DFT results

We ran RPBE on silver interfacial diffusion at the coincidence-lattice interface of Ru(0001) against Ti-terminated TiN(111) (near-coincidence 16:13 cell, rotated through 13.9°, TiN layer under 0.3% and 0.3% in-plane strain) (remark: the same calculation in r2SCAN missed its lab check; an idealized interface) and found that its migration barrier of the pair of substitutional Ag and a vacancy on Ru sites (along [2-1-10]) is 2.23 eV and its migration barrier of the pair of substitutional Ag and a vacancy on Ru sites (along [01-10]) is 2.23 eV.